Calculated properties

When In2GaAsP2 (Imm2) is calculated with r2SCAN (remark: without LO-TO splitting), the ω_max(Γ) is 355 1/cm.

When FrInO2 (I-42d) (+2% uniaxial strain parallel to [100]) is calculated with DD-r2SCANH, the calculated energy gap is 4.2 eV.

We ran PBEsol on La2Co2NiPtAs4 (C222) and found that its density is 9.021 g cm⁻³, its average nearest-neighbor distance ⟨d_NN⟩ is 2.495 Å, its unit cell dimension a is 5.735 Å, its unit-cell parameter b is 10.64 Å, its cell length c is 5.728 Å and its Ni–neighbour distance averaged over the 4 closest atoms is 2.289 Å.

We ran MACE-MPA-0 (machine-learned potential) on Hf2NbV5S12 (P1) ((001) plane strained biaxially by +2.4%) (remark: without LO-TO splitting) and found that its ω_max(Γ) is 382 1/cm.